Simulation summary

Calculations on CdAlCl4 in P-1, no. 2 with r2SCAN+D3(BJ) yield a me* of 0.79 m_e. Calculations on Rb3Na2AuSb2 in R-3m with hybrid DFT (HSE06) yield a me* of 0.18 m_e.